Simulation summary

Crystal; Symmetry; Case; Method; Remark; Surface energy per unit area [J m⁻²]
BaGd12Cu3O23F; P1; (101) surface; DFT-r2SCAN; may be polar; 0.99
LiPtIn2 (210) surface; Fm-3m; -; r2SCAN+rVV10; perhaps lowered by a distortion; 0.99
Hf3Au4Sn4 (112) surface; I-42m; -; DFT-r2SCAN; may be polar; 1.38
RbYTe4 (001) surface; P4/nbm; -; r2SCAN+rVV10; may be polar; 0.64
Ag2MgGeS4 (121) surface; I-4; -; r2SCAN+rVV10; -; 0.62
TlV4S8 (10-17) surface; R3m; -; DFT-r2SCAN; -; 0.18
NbAs (001) surface; P4/nmm; -; DFT-r2SCAN; -; 0.38
LiLu2CuSe4 (0001) surface; R3m; another termination; r2SCAN+rVV10; may be polar; 0.83